r2SCAN ΔSCF on r2SCAN+rVV10 geometries gives a surface Al atom (bonded to F and 3 N; 1.7 Å below the adsorbate-free surface's top heavy atom; one of 3 alike) beside intact adsorbed ZnEt2 on AlN(0001), with three F for every four top Al atoms (coverage 1.00 per nm²) (remark: its lab check passed, but had no case like this; the slab has an unscreened polarization field; the slab's own field lowers the top's lines by roughly 0.55 eV against the substrate's; its calibration, in a metal, may not carry over; at best metastable, as a reacted form is lower; a bond of the surface opens) an Al 2p3/2 BE (vs. E_vac of the adsorbate-free surface, one-point calibration to experiment) of 79.70 eV.
r2SCAN ΔSCF on r2SCAN+rVV10 geometries predicts that a surface Al atom (bonded to 8 Al, and to Co of the adsorbate; 0.1 Å below the adsorbate-free surface's top heavy atom; one of 2 alike) beside the adsorbed product of the step CoCp2 → Co(C5H5)* + C5H5* on clean Al(111) surface (adsorbed at a surface density of 0.91 × 10¹⁴ per cm²) (remark: its lab check passed, but had no case like this; the product may have lower forms) has an Al 2p3/2 core-level binding energy (CLBE, Fermi-level reference, aligned to one measured peak) of 72.27 eV, a ΔBE(Al 2p3/2) vs. the substrate peak of -0.38 eV, an Al 2p3/2 core-level shift excluding final-state screening, relative to the same line of the substrate of -0.45 eV and a screening component of the substrate-referenced aluminum 2p3/2 binding-energy shift of 0.07 eV.
r2SCAN ΔSCF on r2SCAN+rVV10 geometries gives a surface Al atom (bonded to 5 O, and to N of the adsorbate; 1.6 Å below the adsorbate-free surface's top heavy atom) beside intact adsorbed aniline on hydroxylated α-Al2O3(1-102), with 4.1 terminal OH and 4.1 bridging OH per nm² (coverage 0.82 per nm²) (remark: its calibration, in a metal, may not carry over) an Al 2p3/2 BE (vs. E_vac of the adsorbate-free surface, one-point calibration to experiment) of 79.00 eV.
RPBE ΔSCF on r2SCAN+rVV10 geometries predicts that an Al atom (bonded to 2 C and Cl, and to 3 W of the surface) of intact adsorbed AlMe2Cl on bare W(110) (coverage 0.88 per nm²) (remark: its lab check passed, but had no case like this; its calibration, in a metal, may not carry over; at best metastable, as a reacted form is lower) has an Al 2p3/2 core-level binding energy (CLBE, Fermi-level reference, aligned to one measured peak) of 72.75 eV.
RPBE ΔSCF on r2SCAN+rVV10 geometries predicts that an Al atom (in C3H9AlN; bonded to N, and to O and 2 Ir of the surface) of reacted AlH3(NMe3) (split into C3H11AlN (on Ir and O) and H (on Ir)) on (2×2)-O_fcc/Ir(111) at θ_O = 0.25 (adsorbed at a surface density of 0.98 × 10¹⁴ per cm²) (remark: its lab check passed, but had no case like this; its calibration, in a metal, may not carry over; other products may be lower) has an Al 2p3/2 core-level binding energy (CLBE, Fermi-level reference, aligned to one measured peak) of 73.12 eV.